First-principles data

Within r2SCAN+rVV10, for the best-conducting or the mean polarisation, Zn₃Ba₂Se in R3̄m is found to have a ħω_p of the lowest plasmon (most conductive polarisation or polarisation average) of 9.64 eV.

Within DFT-PBE, GaPtBa₂ in Amm2 is found to have a mean atomic volume of 33.1 Å3/atom.

Within r2SCAN, for one domain at 0 K, MgCaAsH in P3m1 is found to have an unsigned longitudinal piezoelectric modulus d in the c direction of 216.5 pC/N.

cotunnite-type lead bromide was studied in DFT-r2SCAN, where its electron density-of-states effective mass equals 2.42 m0, its lightest principal electron mass equals 0.55 m0, its maximum directional electron effective mass equals 1.25 m0, its energy separation to the next conduction band at the CBM equals 0.04 eV, its density of states effective mass of holes mdh equals 7.86 m0 and its hole effective mass in the lightest direction equals 1.32 m0.

YbAlB4 in Pbam was studied in DFT-r2SCAN, where its crystal density equals 6.80 g/cm3, its E_compound − E_competing phases equals -19 meV/atom, its cohesive energy per atom equals 5.57 eV atom⁻¹ and its total density of states (TDOS) at EF equals 0.31 per eV per atom.

Within DFT-r2SCAN, TaCsB₂O₆ in Pmn2₁ is found to have an electronic contribution to the dielectric constant of 3.21, a lowest Γ-point optical vibrational wavenumber of 14 cm^-1 and a highest phonon frequency at Γ with the non-analytical term correction of 1533 cm^-1.

MoZrP in P6̄2m was studied in DFT-r2SCAN, where its planar-surface αs equals 48 %, its LSPR quality factor −ε′/ε″ (λ = 633 nm) equals 0.00 and its reflectivity R(λ = 633 nm) equals 53 %.

NiZr₂N in Cmcm was studied in DFT-r2SCAN, where its root mean square Fermi velocity equals 3.42 10⁵ m/s and its plasma frequency anisotropy ωp,max/ωp,min equals 1.35.

Within DFT-r2SCAN, Pt₂LaSrSi₂ in Imm2 is found to have an E_form of -1.10 eV atom⁻¹.

ordered Hg₀.₂₅Zn₀.₇₅O in P2₁ was studied in r2SCAN+rVV10, where its magnetization M equals 0.00 Bohr magnetons per atom.

Pd₂LiSi in Fm3̄m was studied in isotropic Eliashberg theory in PBEsol, where its superconducting critical temperature Tc from the isotropic Eliashberg equations equals 0.8 K.

MgSrSi in P4/nmm was studied in DFT-r2SCAN, where its mean atomic volume equals 25.8 Å3/atom.